Calculated properties

* Ba2Mg(OH)6 [P21/c]: DFT-r2SCAN 5p-projected electron count per Ba site in the occupied bands 5.9, band center ε_5p − E_VBM of occupied Ba states -9.99 eV, 2p-projected electron count per O site in the occupied bands 5.3, band center ε_2p − E_VBM of occupied O states -1.80 eV, 1s-projected electron count per H site in the occupied bands 0.3, band center ε_1s − E_VBM of occupied H states -4.70 eV
* CoCr2O8Rb [P-1]: r²SCAN+U 2p-projected electron count per O site in the occupied bands 4.7, band center ε_2p − E_VBM of occupied O states -2.60 eV
* Mo5Sc [Cmmm]: DFT-r2SCAN 3d-projected electron count per Sc site in the occupied bands 1.9, DOS-weighted average of E − EF over occupied Sc 3d states -1.84 eV, 4d-projected electron count per Mo site in the occupied bands 5.2, DOS-weighted average of E − EF over occupied Mo 4d states -2.29 eV
* Ce2KSe4 [Imma]: r²SCAN+rVV10 3p-projected electron count per K site in the occupied bands 6.0, DOS-weighted average of E − EF over occupied K 3p states -13.53 eV, 5d-projected electron count per Ce site in the occupied bands 1.9, 4f-projected electron count per Ce site in the occupied bands 1.2, DOS-weighted average of E − EF over occupied Ce 4f states -0.66 eV, 4p-projected electron count per Se site in the occupied bands 4.6
* C2SZnZr4 [P-6m2]: DFT-r2SCAN 4d-projected electron count per Zr site in the occupied bands 3.0, DOS-weighted average of E − EF over occupied Zr 4d states -2.75 eV, 3d-projected electron count per Zn site in the occupied bands 9.9, DOS-weighted average of E − EF over occupied Zn 3d states -6.72 eV, 2p-projected electron count per C site in the occupied bands 3.3, DOS-weighted average of E − EF over occupied C 2p states -3.21 eV
* C12H13CdI2N5 [P-1]: r²SCAN+rVV10 1s-projected electron count per H site in the occupied bands 0.7, band center ε_1s − E_VBM of occupied H states -5.93 eV, 5p-projected electron count per I site in the occupied bands 5.6, band center ε_5p − E_VBM of occupied I states -0.75 eV
* Cs3La3HfS8 [R-3m]: r²SCAN+rVV10 5p-projected electron count per Cs site in the occupied bands 6.0, band center ε_5p − E_VBM of occupied Cs states -7.58 eV, 5d-projected electron count per La site in the occupied bands 1.7, 4f-projected electron count per La site in the occupied bands 0.2, band center ε_4f − E_VBM of occupied La states -0.68 eV, 5d-projected electron count per Hf site in the occupied bands 2.5
* CuRhSn4 [I41/amd]: DFT-r2SCAN 4d-projected electron count per Rh site in the occupied bands 8.5, DOS-weighted average of E − EF over occupied Rh 4d states -2.77 eV, 3d-projected electron count per Cu site in the occupied bands 9.7, DOS-weighted average of E − EF over occupied Cu 3d states -3.78 eV, 5s-projected electron count per Sn site in the occupied bands 1.5, DOS-weighted average of E − EF over occupied Sn 5s states -7.56 eV
* hexagonal Sb2Te: r²SCAN+rVV10 5p-projected electron count per Te site in the occupied bands 4.2, DOS-weighted average of E − EF over occupied Te 5p states -3.40 eV
* C18H14HgN4S2 [P-1]: r²SCAN+rVV10 5d-projected electron count per Hg site in the occupied bands 9.9, band center ε_5d − E_VBM of occupied Hg states -5.85 eV, 2p-projected electron count per C site in the occupied bands 2.8, band center ε_2p − E_VBM of occupied C states -4.96 eV, 2p-projected electron count per N site in the occupied bands 3.6, band center ε_2p − E_VBM of occupied N states -5.20 eV
* C12H10MgO5S [C2/c]: r²SCAN+rVV10 1s-projected electron count per H site in the occupied bands 0.6, band center ε_1s − E_VBM of occupied H states -6.33 eV, 2p-projected electron count per C site in the occupied bands 2.8, band center ε_2p − E_VBM of occupied C states -4.91 eV, 2p-projected electron count per O site in the occupied bands 5.0, band center ε_2p − E_VBM of occupied O states -4.23 eV
* Au2CNNb4 [P-3m1]: DFT-r2SCAN 2p-projected electron count per N site in the occupied bands 4.0, DOS-weighted average of E − EF over occupied N 2p states -6.64 eV
* C8H12Cl4N4S2Zn [P-1]: r²SCAN+rVV10 1s-projected electron count per H site in the occupied bands 0.5, band center ε_1s − E_VBM of occupied H states -6.61 eV, 3p-projected electron count per S site in the occupied bands 3.7, band center ε_3p − E_VBM of occupied S states -4.02 eV, 3p-projected electron count per Cl site in the occupied bands 5.7, band center ε_3p − E_VBM of occupied Cl states -1.99 eV
* CuLa2Rh3 [R-3m]: DFT-r2SCAN 5d-projected electron count per La site in the occupied bands 2.3, DOS-weighted average of E − EF over occupied La 5d states -2.75 eV, 4f-projected electron count per La site in the occupied bands 0.3, DOS-weighted average of E − EF over occupied La 4f states -1.96 eV, 4d-projected electron count per Rh site in the occupied bands 8.3, DOS-weighted average of E − EF over occupied Rh 4d states -2.32 eV
* C15H11FO [Cc]: r²SCAN+rVV10 2p-projected electron count per C site in the occupied bands 2.8, band center ε_2p − E_VBM of occupied C states -4.61 eV, 1s-projected electron count per H site in the occupied bands 0.7, band center ε_1s − E_VBM of occupied H states -5.62 eV, 2p-projected electron count per O site in the occupied bands 4.6, band center ε_2p − E_VBM of occupied O states -2.65 eV
* K2PuPd3H12 [R-3m]: DFT-r2SCAN 3p-projected electron count per K site in the occupied bands 6.0, DOS-weighted average of E − EF over occupied K 3p states -14.93 eV, 6d-projected electron count per Pu site in the occupied bands 2.3, DOS-weighted average of E − EF over occupied Pu 6d states -4.36 eV, 5f-projected electron count per Pu site in the occupied bands 5.3, DOS-weighted average of E − EF over occupied Pu 5f states -1.16 eV
* AgInSrZn2 [Imm2]: DFT-r2SCAN 4d-projected electron count per Ag site in the occupied bands 9.8, DOS-weighted average of E − EF over occupied Ag 4d states -5.13 eV, 3d-projected electron count per Zn site in the occupied bands 10, DOS-weighted average of E − EF over occupied Zn 3d states -7.38 eV, 5s-projected electron count per In site in the occupied bands 1.6, DOS-weighted average of E − EF over occupied In 5s states -5.50 eV
* As2Ni2PaTh [P-3m1]: DFT-r2SCAN 5f-projected electron count per Pa site in the occupied bands 1.6, DOS-weighted average of E − EF over occupied Pa 5f states -1.43 eV, 3d-projected electron count per Ni site in the occupied bands 8.8, DOS-weighted average of E − EF over occupied Ni 3d states -2.43 eV, 4s-projected electron count per As site in the occupied bands 1.4, DOS-weighted average of E − EF over occupied As 4s states -11.87 eV
* C14H26Mo2N3NaO17 [P1]: r²SCAN+U+rVV10 4d-projected electron count per Mo site in the occupied bands 3.7, band center ε_4d − E_VBM of occupied Mo states -3.77 eV, 2p-projected electron count per C site in the occupied bands 2.5, band center ε_2p − E_VBM of occupied C states -5.65 eV, 2p-projected electron count per O site in the occupied bands 4.7, band center ε_2p − E_VBM of occupied O states -3.69 eV
* AuBa8O2 [C2/m]: r²SCAN+rVV10 5p-projected electron count per Ba site in the occupied bands 5.9, DOS-weighted average of E − EF over occupied Ba 5p states -14.35 eV, 5d-projected electron count per Au site in the occupied bands 9.8, DOS-weighted average of E − EF over occupied Au 5d states -4.86 eV, 2p-projected electron count per O site in the occupied bands 5.3, DOS-weighted average of E − EF over occupied O 2p states -3.86 eV
* Sr2Au5Zn2 [P4/mmm]: DFT-r2SCAN 5d-projected electron count per Au site in the occupied bands 9.8, DOS-weighted average of E − EF over occupied Au 5d states -4.53 eV, 3d-projected electron count per Zn site in the occupied bands 10, DOS-weighted average of E − EF over occupied Zn 3d states -7.51 eV
* TaTi2 [P6/mmm]: DFT-r2SCAN 3d-projected electron count per Ti site in the occupied bands 2.9, DOS-weighted average of E − EF over occupied Ti 3d states -1.45 eV, 5d-projected electron count per Ta site in the occupied bands 4.1, DOS-weighted average of E − EF over occupied Ta 5d states -1.84 eV
* AgCu2La5 [I4/mcm]: DFT-r2SCAN 4d-projected electron count per Ag site in the occupied bands 9.7, DOS-weighted average of E − EF over occupied Ag 4d states -5.20 eV
* AlLaNPd [P4/nmm]: DFT-r2SCAN 5d-projected electron count per La site in the occupied bands 1.6, DOS-weighted average of E − EF over occupied La 5d states -2.95 eV, 4f-projected electron count per La site in the occupied bands 0.2, DOS-weighted average of E − EF over occupied La 4f states -2.53 eV, 4d-projected electron count per Pd site in the occupied bands 9.3, DOS-weighted average of E − EF over occupied Pd 4d states -3.59 eV